| Formula | Symmetry | Case | Functional | Remark | Result |
|---|---|---|---|---|---|
| rhombohedral Ga4PAsSb2 | R3m, #160 | - | PBEsol | without LO-TO splitting | maximum zone-center phonon frequency (no LO-TO splitting) 344 cm⁻¹ |
| rhombohedral InHf2N | R-3m, #166 | - | PBEsol | - | stiffness matrix element C13 101.1 GPa; stiffness matrix element C33 252.5 GPa; stiffness matrix element C44 76.08 GPa; νH 0.266; longitudinal sound speed in the polycrystalline material 4.653 km s⁻¹; S-wave velocity of the polycrystalline material 2.627 km s⁻¹ |
| NiO2F2 | P-1 | +1.2% uniaxial strain along [010] | vdW-DF | - | mean atomic volume 12.2 A^3/atom |
| triclinic AuGaIn2O6 | P-1, #2 | - | HSE06 | - | theoretical minimum direct band gap 3.484 eV; GH 70.00 GPa; E_Hill 185.4 GPa; νH 0.324; longitudinal sound speed in the polycrystalline material 5.611 km s⁻¹; S-wave velocity of the polycrystalline material 2.862 km s⁻¹ |
| hexagonal LiYO2 | P63/mmc, #194 | - | LDA | - | harmonic average of the effective mass of holes over crystal directions 1.310 m₀ |
| ZrTe2 | R-3m | - | HSE06 | - | theoretical energy band gap 0.00 eV |
| rhombohedral Ga3MgCa2 | R-3m, #166 | - | r2SCAN | - | electron-phonon resistivity at 300 K 16.3 micro-ohm cm |
| orthorhombic NbRbSe3 | Cmc21, #36 | +1% biaxial strain in the (001) plane | r2SCAN | doubtful: the gap is so narrow that the bands may be crossed or inverted | theoretical energy band gap 0.14 eV |
| Cs3K2AgSb2 | R-3m | -4.5% biaxial strain in the (0001) plane, other dimensions held | PET-OMAD-S (machine-learned potential) | - | strain energy per atom 22.43 meV atom⁻¹; mean biaxial stress (tension positive) -2.253 GPa |
| rhombohedral ordered In0.4Al0.6N | R-3m, #166 | - | MACE-MPA-0 (machine-learned potential) | - | mean atomic volume 10.3 A^3/atom |
| triclinic Au2InAsS4 | P1, #1 | - | HSE06 | - | theoretical energy band gap 1.79 eV |
| LaTlS2 | R-3m | - | PET-MAD-S 1.6 (machine-learned potential) | - | mean atomic volume 29.4 A^3/atom |
| CaLaIrZn | Amm2 | - | r2SCAN | - | cell parameter a 4.136 angstrom; cell length b 4.170 angstrom; c-axis lattice parameter 11.40 angstrom; mass density 7.374 g/cm^3; average nearest-neighbor distance 2.824 angstrom |
| tetragonal SnHgAg2Se4 | I-42m, #121 | - | HSE06 | - | me* 0.06 m₀ |
| orthorhombic Li2NaSe8S | Imm2, #44 | - | MACE-MPA-0 (machine-learned potential) | doubtful: it relaxed to a cell whose proportions differ from the given one's by over 8% | Γ-point frequency of the computational cell's topmost phonon branch 309.0 cm⁻¹; mixing energy relative to NaLi2Se9 and NaLi2S9 in the Imm2 structure 11.19 meV atom⁻¹ |
| monoclinic Cu2Ir | C2/m, #12 | - | PBEsol | - | formation enthalpy 0.19 eV/atom |
| monoclinic RbSiH3 | P21/m, #11 | - | LDA | - | mean atomic volume 15.8 A^3/atom |
| rhombohedral MgBaTe2 | R3m, #160 | - | r2SCAN | - | mass density 5.073 g/cm^3; average nearest-neighbor distance 3.145 angstrom; cell parameter a 4.496 angstrom; c-axis lattice parameter 23.38 angstrom; Mg-site bond length averaged over the 6 nearest neighbours 3.049 angstrom |
| cubic AlTiSr2O6 | Fm-3m, #225 | - | OFR2 | - | mean atomic volume 11.4 A^3/atom |
| tetragonal SnGe2SiO8 | P-4, #81 | - | PBEsol | doubtful | harmonic average of the effective mass of holes over crystal directions 4.330 m₀ |
| rhombohedral ZnPb3S2Se2 | R3m, #160 | on the lattice of Pb3CdS2Se2 | HISS | - | theoretical minimum direct band gap 1.362 eV |
| Fr2K2OCl2 | I4/mmm | - | PET-MAD-S 1.6 (machine-learned potential) | without LO-TO splitting | maximum zone-center phonon frequency (no LO-TO splitting) 258 cm⁻¹ |
| LuScO3 | P21/m | - | PBEsol | - | formation enthalpy -3.53 eV/atom |
| tetragonal CuCdOS | P4/nmm, #129 | +0.75% biaxial strain in the (100) plane | r²SCAN+SOC | - | DOS within ~0.2 eV of EF 0.243 states/eV per atom; strain energy per atom 0.476 meV atom⁻¹; mean biaxial stress (tension positive) 0.729 GPa |